Simulation summary

With HISS, we obtain for H interstitial in amorphous In-Sn-Zn-O (In:Sn:Zn = 4:1:1) (structure 4, 150 atoms per cell, EF = EC, μ = ½E(H2)) (remark: a learned potential made the glass; the activation energy is too high, to judge by measurements on In-Ga-Zn oxides) a lowest formation energy plus long-range migration barrier (charge +1) of 0.12 eV.
With DFT-r2SCAN, we obtain for a Zn atom (neighbours O at 1.92, 1.92 and 1.93 Å; H at 1.70 Å; nearest metal In at 2.97 Å; 1.7 Å from the defect) at interstitial H (charge -1; as H on metal; nearest metals Zn at 1.7 Å, In at 1.9 Å, In at 2.3 Å, In at 3.1 Å and In at 3.4 Å) in amorphous In-Zn-O with In:Zn = 5:1 (remark: not checked against measurements; a learned potential made the glass; usually not the lowest form at this charge; without the cell's charged background, about 0.2 eV higher per unit of positive charge; with the core hole its sign may differ) an initial-state Zn 1s binding-energy shift (relative to its element's mean in the defect-free film) of 0.08 eV and an initial-state Zn 1s binding-energy shift (relative to the same atom without the defect) of 0.04 eV.
With DD-RSH-CAM, we obtain for As on O's site in MgO (space group Fm-3m) (remark: the carriers may be the host's own; a charge may not be stable; a further charge may be stable; this method missed its lab check) a highest stable charge of 7 e.
With RPBE//rev-vdW-DF2, we obtain for SiH3 adsorbed on Si-terminated Mo3Si(110) precovered with 17.7 Mo per nm² (1.35 nm² cell) (remark: the same calculation in rev-vdW-DF2 missed its lab check on clean surfaces; an adsorbed state may be short-lived) a formation energy (against SiH4(g) and H2(g)) of -0.70 eV and a change in adsorption energy from the clean surface (positive if weaker) of -0.03 eV.
Calculations on amorphous indium zinc oxide (In:Zn = 1:2 in atomic ratio) with interstitial chlorine (site mean) with HSE06 + transition-state theory with r²SCAN prefactors (remark: a learned potential made the glass; not checked against measurements; a lower hop is often missed; one hop doesn't show how mobile it is) yield a log10 of the lowest-barrier hop's rate per second (charge -1, Cl moves to another place, at 100 °C) of -1.8, a log10 of the lowest-barrier hop's rate per second (charge -1, Cl moves to another place, at 250 °C) of 2.2 and a log10 of the lowest-barrier hop's rate per second (charge -1, Cl moves to another place, at 400 °C) of 4.5.
Calculations on a defect pair of a hydrogen interstitial and magnesium incorporated on the aluminum sublattice in aluminum nitride (AlN) (charge +1, spin 1/2, about Cs symmetry, nucleus: N with 3 Al at 1.91 Å and 1 Mg at 2.23 Å, with the most spin) with DD-PBE0 on HSE06 geometries yield an isotropic ¹⁴N hyperfine coupling a of 14.9 MHz, an axial ¹⁴N hyperfine coupling b (A∥ = a + 2b) of 29.7 MHz, a quadrupole coupling eQVzz/h of ¹⁴N of 5.06 MHz and a net spin on the atom (in its Voronoi cell) of 0.627 electrons.
Calculations on interstitial rhenium diffusion in orthorhombic molybdenum carbide (Mo2C) (space group Pbcn) (a < c < b) with RPBE on r²SCAN geometries (remark: not checked against measurements) yield a migration barrier (along [001]) of 0.58 eV, a migration barrier (in all three dimensions) of 0.89 eV, a solution energy at the highest saddle (against bulk Re) of 6.63 eV, an energy of the true interstitial above the lowest form, where it takes a host atom's site of 0.13 eV and a migration barrier as a true interstitial, never resting on a host atom's site of 0.45 eV.
With r²SCAN+rVV10, we obtain for a single B adatom on Os(0001) (remark: this method missed its lab check on barriers) a hopping diffusion barrier in the easiest direction of 0.631 eV.
Calculations on an ordered monolayer of the thiol C6H6S (R-SH → RS* + ½ H2, R = phenyl) on clean θ-TaN(0001) slab terminated in Ta (grafting density 3.84 molecules/nm², 2 per simulation cell) with BEEF-vdW on rev-vdW-DF2 geometries (remark: not checked against measurements; the uncoated surface has a lower, rebuilt form; a ring has leant over, and binds through its carbons) yield a reaction energy per molecule (from the uncoated surface and the gas, negative if favourable) of -2.98 eV.
Calculations on a 2-atom Ni cluster on β-Si3N4(10-10) with 4.5 NH2 and 4.5 NH per nm² (lowest form found, unreacted with the surface) with rev-vdW-DF2 (remark: the same calculation in r2SCAN+rVV10 missed its lab check; may include a change of the surface itself; an atom lies within the surface; a lower flat form between the capping groups may have been missed; rests on an intact structure that is metastable against reacting with the surface) yield a binding energy per atom against isolated adatoms (positive if bound) of 0.43 eV, an energy to detach one atom as an isolated adatom of 0.86 eV and an energy per atom relative to the bulk metal of 2.46 eV.
Calculations on the reaction Rh(acac)(cod)* → Rh(cyclo[CH2CH2CHCHCH2CHCHCH])(acac)* + H* on Rh(111) precovered with 11.4 Al per nm² (1.57 nm² cell, acac: acetylacetonate, cod: 1,5-cyclooctadiene) with harmonic transition-state theory on rev-vdW-DF2 (remark: this method missed its lab check on clean surfaces' barriers; a bond is so stretched that an adsorbate may be little more than its pieces; the layer has a lower arrangement that the search missed; the search may have missed a lower arrangement of the layer; may be too fast, as any rise to the separated fragments isn't counted) yield a log10 of the forward rate constant in s⁻¹ (200 °C) of 0.1, a log10 of the forward rate constant in s⁻¹ (300 °C) of 2.3 and a log10 of the forward rate constant in s⁻¹ (400 °C) of 3.9.
With DFT-PBEsol, we obtain for the band of the C-H stretch of CH2 bonded to C and Ga (mixed with the C-H stretch of CH3 bonded to C; the higher in wavenumber of 2 such; one mode per cell) at the reacting site after the step O-H* + GaEt3 → O-GaEt2* + C2H6 on hydroxylated (-111)-oriented monoclinic HfO2 surface with 2.3 × 10¹⁴ terminal and 2.3 × 10¹⁴ bridging OH per cm² (computational cell 1.3 nm² in area) (remark: not checked against measurements; the product may have lower forms) an infrared intensity (per cell, field normal to the surface) of 0.6 km/mol.
With RPBE, we obtain for diffusion of the pair of substitutional Mn and a vacancy on Si sites in bulk C11b MoSi2 (remark: not checked against measurements) a migration barrier of 0.68 eV.
With DFT-r2SCAN, we obtain for V_O defect in the interface region of Al2O3 on Al0.25Ga0.75N(0001) (4.8 Å into the amorphous Al2O3 from interface 1, the Ga face, (0001), of Al0.25Ga0.75N against Al2O3, total charge +2, reaction: H in the O vacancy + H on a nearby anion → the vacancy + H2) (remark: one path at one site in one model; only H's modes are counted, with one too many at the saddle; not checked against measurements) a zero-point correction to the forward barrier (with hydrogen) of -0.139 eV, a zero-point correction to the forward barrier (with deuterium) of -0.098 eV, a zero-point correction to the reverse barrier (with hydrogen) of -0.032 eV, a zero-point correction to the reverse barrier (with deuterium) of -0.023 eV, a zero-point correction to the reaction energy (with hydrogen) of -0.107 eV and a zero-point correction to the reaction energy (with deuterium) of -0.076 eV.
With HSE06 on r²SCAN geometries, we obtain for an In atom (bonded to 4 O; to 5 O without the defect; 2.23 Å from the defect) at an O vacancy (charge 0; the missing O was bonded to 2 In and 2 Zn; nearest metals Zn at 1.8 Å, In at 2.2 Å, In at 2.2 Å, Zn at 2.4 Å and Zn at 3.1 Å) in amorphous In-Zn-O with In:Zn = 1:3 (remark: such values missed their lab check, which had only other elements; a learned potential made the glass; it may ionize in a larger cell) a quadrupole coupling C_Q of ¹¹⁵In of 132 MHz.
Calculations on perovskite SrZrO3 with 1 Ga for Zr and 1 Ta for Zr in 8 formula units (lowest arrangement found, stress-free, space group P-1, pseudocubic axes a ≤ b ≤ c) with r²SCAN+rVV10 (remark: this method missed its lab check) yield a soft-mode frequency along a of 209 cm-1, a soft-mode frequency along b of 221 cm-1, a soft-mode frequency along c of 68 cm-1, a soft-mode share of the ionic permittivity along a of 0.19, a soft-mode share of the ionic permittivity along b of 0.16 and a soft-mode share of the ionic permittivity along c of 0.15.
With r²SCAN with semicore states, we obtain for a Ga atom (bonded to 4 O at 1.83 to 1.89 Å) (the higher in coupling of 2 such) in amorphous Ga-Zn oxide (Ga:Zn = 2:1) (defect-free, quenched sample 6) (remark: such values missed their lab check; a learned potential made the glass) a quadrupole coupling C_Q of ⁷¹Ga of 13.0 MHz.
Calculations on F on O's site next to interstitial H in HfZrO4 (space group Pc) (on the O site with 1 Hf + 2 Zr neighbours at a mean 2.11 Å, net spin 1 μB at charge -1 and 0 μB at charge -2) with DD-r²SCAN (remark: one charge is never the lowest (negative U); one vibration describes it poorly; the host also self-traps holes; such values missed their lab check) yield an emission width at 0 K (hole capture at charge -2) of 0.44 eV.
Calculations on a surface O atom (bonded to Al, and to Ta of the adsorbate; accepting an H bond from O; 0.3 Å below the adsorbate-free surface's top heavy atom) beside reacted Ta(NtBu)(NEt2)3 (turned into C16H41N4Ta (with H2 from the slab, on O)) on OH-terminated amorphous Al2O3 (7.2 OH nm⁻²) (surface coverage 0.45 nm⁻²) with r²SCAN on r²SCAN+rVV10 geometries (remark: one small patch, and a learned potential made the glass; the surface is metastable, as it has a lower form; other products may be lower) yield a Bader charge of O (ground state) of -1.43 e and a Bader charge of O (with the core hole, counting its charge) of -0.84 e.
Calculations on a defect pair of zinc on a lattice site and antimony on a lattice site in Si (most stable geometry for each charge state) with DFT-r2SCAN yield a transition level above valence band (0/-1) of 0.16 eV, a pressure coefficient of the transition level's height above the valence band (0/-1) of -3 meV/GPa and a pressure coefficient of the transition level's depth below the conduction band (0/-1) of -14 meV/GPa.
With LAK with a full core hole on r²SCAN geometries, we obtain for an O atom (neighbours Ga at 1.82 Å (which has 5 O), Ga at 1.89 Å (5 O), Ga at 1.92 Å (5 O)) in amorphous In-Ga-O with In:Ga = 1:5 (quenched structure 7, no defects, broadening of 1 eV, energy axis shifted so the ZnO peak matches experiment) (remark: not checked against measurements; a learned potential made the glass) a peak cross-section of the O K-edge absorption (1st of 3 peaks) of 0.82 Mb, a peak cross-section of the O K-edge absorption (2nd of 3 peaks) of 0.84 Mb and a peak cross-section of the O K-edge absorption (3rd of 3 peaks) of 0.81 Mb.
Calculations on gaseous RuI(CO)4 (name: tetracarbonyliodoruthenium) with binary-encounter-Bethe (BEB) theory on G0W0 levels//ωB97X-D3(BJ) (remark: not checked against measurements) yield an electron-impact ionization rate coefficient (Maxwellian electrons, kT = 2 eV) of 1.1e-15 m³/s, an electron-impact ionization rate coefficient (Maxwellian electrons, kT = 3 eV) of 6.9e-15 m³/s, an electron-impact ionization rate coefficient (Maxwellian electrons, kT = 5 eV) of 3.6e-14 m³/s and an electron-impact ionization rate coefficient (Maxwellian electrons, kT = 10 eV) of 1.7e-13 m³/s.
With r²SCAN+rVV10//rev-vdW-DF2, we obtain for the RuCl(CO)3–Cl bond-breaking step RuCl2(CO)3* → RuCl(CO)3* + Cl* on Al-terminated RuAl(100) with 3.7 C2H5 nm⁻² preadsorbed (slab area 1.07 × 10⁻¹⁴ cm² per cell) (remark: the same calculation in rev-vdW-DF2 missed its lab check on clean surfaces' barriers; the layer rearranges into a higher form than its reference, and a lower one may exist) an activation barrier from the adsorbed reactant of 0.68 eV and an energy of the transition state relative to the gas-phase reactant of -3.03 eV.
With LAK on r²SCAN geometries, we obtain for a Ga atom (bonded to 5 O at 1.87 to 2.04 Å) in amorphous Ga-Zn-O with Ga:Zn = 1:2 (pristine, quenched model 4) (remark: such values missed their lab check; a learned potential made the glass) a quadrupole coupling C_Q of ⁷¹Ga of -7.6 MHz.
With r²SCAN+rVV10//rev-vdW-DF2, we obtain for SiHI2 adsorbed on Si-terminated tetragonal WSi2(112) precovered with 5.6 I per nm² (1.24 nm² cell) (remark: the same calculation in rev-vdW-DF2 missed its lab check on clean surfaces; the surface itself rearranges; the layer rearranges into a higher form than its reference, and a lower one may exist; the layer has a lower arrangement that the search missed; may include a further rebuilding of the surface) a formation energy (against HI(g), SiH4(g) and H2(g)) of -1.41 eV.
With rev-vdW-DF2, we obtain for the Ru(acac)3 adsorbate on the (0001) face of Ru bearing an adlayer of 15.7 silicon atoms per square nanometer (1.59 nm² cell, acac: acetylacetonate) (remark: this method missed its lab check on clean surfaces; the search may have missed a lower arrangement of the layer) an adsorption energy (negative if bound) of -1.18 eV.
With r²SCAN ΔSCF, we obtain for an In atom (with a share of the trapped electrons; neighbours O at 2.10, 2.10 and 2.14 Å; nearest metal Ga at 2.54 Å; 4.96 Å from the defect) at interstitial H (charge -1; as a hydroxyl; nearest metals Ga at 2.4 Å, Ga at 2.4 Å, Ga at 2.5 Å, In at 2.6 Å and Ga at 3.1 Å) in amorphous In-Ga oxide (In:Ga = 1:2) (remark: not checked against measurements; a learned potential made the glass; metals trap two of the electrons, and in HSE06 such forms are almost never as stable as charge +1; includes a lasting rearrangement of the glass; without the cell's charged background, about 0.2 eV higher per unit of positive charge) a core-level In 3d binding-energy shift (relative to its element's mean in the defect-free film) of -0.36 eV.
With binary-encounter-Bethe (BEB) theory on Hartree-Fock orbitals with an ωB97M-V threshold, we obtain for gaseous VCl3(OSiMe3) (name: trichloro(trimethylsiloxo)vanadium) (remark: not checked against measurements; its ionization threshold is unsure) an electron-impact ionization rate coefficient (Maxwellian electrons, kT = 2 eV) of 2.8e-16 m³/s, an electron-impact ionization rate coefficient (Maxwellian electrons, kT = 3 eV) of 3e-15 m³/s, an electron-impact ionization rate coefficient (Maxwellian electrons, kT = 5 eV) of 2.5e-14 m³/s and an electron-impact ionization rate coefficient (Maxwellian electrons, kT = 10 eV) of 1.5e-13 m³/s.
Calculations on a defect pair of nitrogen incorporated on the oxygen sublattice and hafnium incorporated on the yttrium sublattice in cubic Y2O3 (space group Ia-3) (charge state 0, C1 symmetry) with HSE06 at r²SCAN's lattice yield a bond length N-Hf (at the defect) of 2.030 Å.
With r²SCAN on HSE06 geometries, we obtain for a defect pair of strontium incorporated on the zirconium sublattice and chlorine incorporated on the oxygen sublattice in monoclinic ZrO2 (charge -2, spin 1/2, on the O site with 3 Zr at a mean 2.09 Å, about C1 symmetry, nucleus: O with 4 Zr at 2.14 to 2.30 Å, 3.75 Å from the atom with the most spin) (remark: in a test radical the isotropic part was over 25% off the all-electron value) an isotropic ¹⁷O hyperfine coupling a of -2.59 MHz and an axial ¹⁷O hyperfine coupling b (A∥ = a + 2b) of -2.31 MHz.
With r²SCAN molecular dynamics, we obtain for the recoil ejection of Ga from the surface of pristine GaN(10-10) (one trajectory with 10.3 eV imparted along the outward normal to Ga lying 0.26 Å below the uppermost atom and held to the surface by 3 Ga-N bonds, 0.99 nm² surface cell at 0 K) a kinetic energy of the Ga along the normal (at 98.93 fs) of 1.97 eV, a kinetic energy of the Ga along the normal (at 121.38 fs) of 1.45 eV and a kinetic energy of the Ga along the normal (at 146.64 fs) of 1.13 eV.
Calculations on gold incorporated on the zinc sublattice in zinc oxide (ZnO) (spin magnetic moments of 1 and 0 μB in charge states +2 and +1, respectively) with DFT-r2SCAN (remark: one charge would lose its carrier to a band; depends on the cell's size; such barriers missed their lab check, and real ones can be far lower) yield a classical capture barrier from the configuration-coordinate curves (hole capture at charge +1) of 0.41 eV.